First-principles data

We ran DFT-PBEsol on AgV2 (space group Fmmm, #69) and found that its cell volume per atom is 14 Å³ per atom.
When PbLaO2Br (space group I4mm, #107) (+1% biaxial strain in the (001) plane) is calculated with DFT-r2SCAN, the lowest q = 0 optical phonon frequency ν_opt (minus sign if imaginary) is 61.52 cm-1, the one-third of the trace of the high-frequency dielectric tensor is 4.529, the long-wavelength index of refraction (isotropic average) is 2.128 and the linear birefringence (e-ray index minus o-ray index) is -0.117.
When CuYGeS4 (space group I-4) is calculated with DFT-PBEsol, the lowest q = 0 optical phonon frequency ν_opt (minus sign if imaginary) is 58.66 cm-1.
We ran r²SCANh on Sn2CdPb2S5 (space group R-3m, #166) (-0.75% biaxial strain in the (0001) plane) and found that its calculated direct band gap is 0.809 eV, its strain energy is 0.822 meV per atom and its average in-plane stress (tensile positive) is -0.722 GPa.
We ran DFT-r2SCAN on ordered In0.25Ga0.75P0.25As0.75 (space group R3m, #160) (+3% uniaxial strain along [1-100], other dimensions held) and found that its mean NN distance is 2.474 Å, its minimum first-shell distance around As is 2.452 Å and its maximum first-shell As–neighbour separation r_max is 2.588 Å.
When ordered Co2Si0.5Ge0.5 (space group Imma, #74) is calculated with DFT-HSE06 (remark: doubtful), the heat of formation is -0.1 eV atom⁻¹.
We ran PBEsol+D3 on CaOCl (space group C2/m, #12) (remark: without LO-TO splitting) and found that its highest phonon wavenumber at q = 0 (without LO–TO splitting) is 884 cm-1.
We ran Hartree-Fock on ordered ZnS0.75Te0.25 (space group R3m, #160) and found that its cell volume per atom is 24 Å³ per atom.
When Cd2Ir (space group Fm-3m, #225) is calculated with DFT-r2SCAN, the density of electronic states g(E) within roughly 0.2 eV on either side of the Fermi level is 0.417 states/eV per atom, the average electron speed at the Fermi level is 6.266 10⁵ m/s, the GH is 25.00 GPa, the aggregate Young's modulus Y (VRH) is 69.47 GPa, the elastic constant C11 is 137.6 GPa and the elastic constant C12 is 87.83 GPa.
We ran DFT-r2SCAN on ordered CuGe2Sb0.5As2.5 (space group Cm, #8) and found that its density of electronic states g(E) within roughly 0.4 eV on either side of the Fermi level is 0.156 states/eV per atom, its maximum phonon frequency at Γ (simulation cell) is 266.4 cm-1 and its formation energy referenced to the Imm2 phases of CuGe2As3 and CuGe2Sb3 is 20.46 meV per atom.
We ran HSE12 on W3RuCN3 (space group P-6m2, #187) and found that its calculated band gap Eg is 0.0 eV.
When Mg2ZnCdIn2 (space group P-4m2) is calculated with DFT (LDA), the density of electronic states g(E) within roughly 0.4 eV on either side of the Fermi level is 0.352 states/eV per atom.
We ran DFT (LDA) on CuBaP (space group P63/mmc, #194) and found that its cell volume per atom is 22 Å³ per atom.
When Bi4Sb2Se3 (space group P-3m1, #164) is calculated with DSH, the calculated direct band gap is 0.723 eV.
We ran DFT-PBEsol on TaAgNiCu (space group I-4m2) (on the lattice of TaRhNiCu) and found that its calculated band gap Eg is 0.0 eV.
We ran DFT-PBEsol on PtPdScY (space group Amm2, #38) and found that its lowest q = 0 optical phonon frequency ν_opt (minus sign if imaginary) is 86.55 cm-1, its λ is 0.309 and its electron mean free path (EMFP) at 300 K is 6.667 nm.